Simulation summary

When triclinic Ba4AsP11 (P1, no. 1) is calculated with DFT-LDA (remark: doubtful: it includes the strain energy of another functional's geometry), the energy of mixing ΔE_mix (reference states: BaP3 and BaAs3, both in space group P21/c) is 2.052 meV/atom.